Simulation summary

With MS-B86bl, we obtain for the (101) surface of MgSc3Au2 (P4/mmm) (13.0 Å film) a density of states N(E) averaged over approximately EF ± 0.2 eV of 0.886 states/eV per atom.
Calculations on the PdSn (10-10) surface (P63/mmc, no. 194) (14.1 Å film) with DFT (LDA) (remark: doubtful: it includes the strain energy of another functional's geometry) yield a surface energy γ of 1.11 J/m2.
Calculations on the InAlAsSb (11-20) surface (P3m1, no. 156) (8.6 Å film) with hybrid DFT (HSE06) yield a theoretical bandgap energy of 1.69 eV.
With PBEsol+DMFT, we obtain for Ni2PtF8 (C2/m, no. 12) (remark: not the ground state) a largest local d moment surviving at long times in the paramagnet of 1.927 μ_B and a maximum equal-time d-shell moment of 1.947 μ_B.
With DFT (r2SCAN), we obtain for a neutral Rh-on-Mg antisite in Mg2RhGa (P63/mmc) (32-atom cell) a density of states N(E) averaged over approximately EF ± 0.4 eV of 0.437 states/eV per atom.
With rSCAN, we obtain for Sr3InO (Pm-3m, no. 221) an atomic volume of 28.2 A^3/atom.
With DFT-PBEsol, we obtain for the (110) surface of Ag3SiTe4 (Pmn21) (11.3 Å film) a workfunction of 5.00 eV.
Calculations on the CaPtAl (010) surface (Pbcm, no. 57) (11.3 Å film) with r²SCAN+SOC yield a workfunction of 3.38 eV.
Calculations on W substituting for V in VCr2AlB4 (Pmmm) (1 in 4) with hybrid DFT (HSE06) yield a ΔE_sub of 1.68 eV.
Calculations on Te substituting for Cu in CuBC4N4 (P-43m) (1 in 4) with DFT-PBEsol yield a total magnetic moment per cell of 1 μ_B and a maximum spin magnetic moment on a single atom of 0.272 μ_B.
With r²SCAN+SOC, we obtain for HfTi4NbN6 (Pm) a density of states N(E) averaged over approximately EF ± 0.4 eV of 0.394 states/eV per atom.
With hybrid DFT (HSE06), we obtain for a (110) slab of Co2ZnSi (about 11 Å thick (on the ordered crystal's own axes), with Ni for the outermost Co) a theoretical bandgap energy of 0.00 eV.